Computed values

| Compound | Symmetry | Method | Result |
|---|---|---|---|
| SrLaGaS4 | P21/m | r2SCAN+rVV10 | S 3p electron count per atom (filled states) 4.8; occupied S 3p band center relative to the valence band maximum -2.16 eV |
| Tl₃SmSb₂Se₆ | C2/m, no. 12 | r2SCAN+rVV10 | Tl 6s electron count per atom (filled states) 1.9; occupied Tl 6s band center relative to the valence band maximum -4.68 eV; Tl 6p electron count per atom (filled states) 1.0; Sm 5d electron count per atom (filled states) 1.8; Sb 5s electron count per atom (filled states) 1.9; occupied Sb 5s band center relative to the valence band maximum -8.15 eV |
| C₁₄H₁₇N₃O₄ | P-1, no. 2 | r2SCAN+rVV10 | C 2p electron count per atom (filled states) 2.7; occupied C 2p band center relative to the valence band maximum -5.13 eV; H 1s electron count per atom (filled states) 0.6; occupied H 1s band center relative to the valence band maximum -6.20 eV; O 2p electron count per atom (filled states) 4.7; occupied O 2p band center relative to the valence band maximum -4.11 eV |
| Zr₂Mo intermetallic | Cmcm, no. 63 | r²SCAN | Zr 4d electron count per atom (filled states) 3.0; centroid of the occupied Zr 4d PDOS (EF = 0) -1.51 eV; Mo 4d electron count per atom (filled states) 5.4; centroid of the occupied Mo 4d PDOS (EF = 0) -1.46 eV |
| PrPd₂As₂ (praseodymium palladium arsenide) | I4/mmm, no. 139 | r²SCAN | As 4p electron count per atom (filled states) 3.5; centroid of the occupied As 4p PDOS (EF = 0) -4.37 eV |
| Y2MgIn9 | P4/mmm | r²SCAN | Y 4d electron count per atom (filled states) 2.3; centroid of the occupied Y 4d PDOS (EF = 0) -2.26 eV; In 5s electron count per atom (filled states) 1.2; centroid of the occupied In 5s PDOS (EF = 0) -5.37 eV; In 5p electron count per atom (filled states) 2.0; centroid of the occupied In 5p PDOS (EF = 0) -3.28 eV |
| Sc₂Zr₃TaN₆ (scandium zirconium tantalum nitride) | C2/m, no. 12 | r²SCAN | Sc 3d electron count per atom (filled states) 1.5; centroid of the occupied Sc 3d PDOS (EF = 0) -4.37 eV; Zr 4d electron count per atom (filled states) 2.4; centroid of the occupied Zr 4d PDOS (EF = 0) -4.32 eV; Ta 5d electron count per atom (filled states) 3.2; centroid of the occupied Ta 5d PDOS (EF = 0) -4.43 eV |
| Cs₂NaRhI₆ (cesium sodium rhodium iodide) | Fm-3m, no. 225 | r2SCAN+rVV10 | Cs 5p electron count per atom (filled states) 6.0; occupied Cs 5p band center relative to the valence band maximum -7.45 eV; Rh 4d electron count per atom (filled states) 8.2; occupied Rh 4d band center relative to the valence band maximum -2.06 eV; I 5p electron count per atom (filled states) 5.4; occupied I 5p band center relative to the valence band maximum -1.60 eV |
| quadruple perovskite SmCu₃Mn₄O₁₂ | Im-3, no. 204 | r2SCAN+U | O 2p electron count per atom (filled states) 5.0; centroid of the occupied O 2p PDOS (EF = 0) -4.17 eV |
| CsIn₅S₈ (cesium indium sulfide) | C2/m, no. 12 | r²SCAN | Cs 5p electron count per atom (filled states) 6.0; occupied Cs 5p band center relative to the valence band maximum -7.54 eV; In 5s electron count per atom (filled states) 0.9; occupied In 5s band center relative to the valence band maximum -5.50 eV; In 5p electron count per atom (filled states) 1.5; S 3p electron count per atom (filled states) 4.7 |
| Ba₂Cu₂SbP | P-6m2, no. 187 | r2SCAN+rVV10 | Ba 5p electron count per atom (filled states) 6.0; centroid of the occupied Ba 5p PDOS (EF = 0) -13.94 eV; Cu 3d electron count per atom (filled states) 9.8; centroid of the occupied Cu 3d PDOS (EF = 0) -3.20 eV; Sb 5s electron count per atom (filled states) 1.7; centroid of the occupied Sb 5s PDOS (EF = 0) -9.56 eV |
| Mg₂Cu₂Au₃ intermetallic | Cmmm, no. 65 | r²SCAN | Cu 3d electron count per atom (filled states) 9.8; centroid of the occupied Cu 3d PDOS (EF = 0) -2.67 eV; Au 5d electron count per atom (filled states) 9.8; centroid of the occupied Au 5d PDOS (EF = 0) -5.00 eV |